DFT results

Calculations on BaAu2BiSb (space group P4/nmm) with r²SCAN+rVV10 yield a Ba 5d partial density of states at the Fermi level per eV per Ba atom of 0.28, an Au 5d partial density of states at the Fermi level per eV per Au atom of 0.13, a Bi 6s partial density of states at the Fermi level per eV per Bi atom of 0.036, a Bi 6p partial density of states at the Fermi level per eV per Bi atom of 0.57, a Sb 5s partial density of states at the Fermi level per eV per Sb atom of 0.017 and a Sb 5p partial density of states at the Fermi level per eV per Sb atom of 0.55.